Formula, System, Method, Remark, Result
O diffusion along the coincidence interface of Cu(111) with Si-terminated 3C-SiC(111), "matched at 13:9 surface cells, rotated by 13.9°, SiC strained by -1.4% and -1.4%", GGA-PBEsol, the same calculation in r2SCAN missed its lab check; an idealized interface, diffusion barrier of interstitial O along [-101] 1.63 eV; diffusion barrier of interstitial O along [1-21] 1.63 eV
O diffusion along the Σ13 (320)[001] symmetric tilt grain boundary in fcc Cu, -, RPBE, the same calculation in r2SCAN missed its lab check, diffusion barrier of interstitial O along [001] 0.41 eV; diffusion barrier of interstitial O along [2-30] 1.21 eV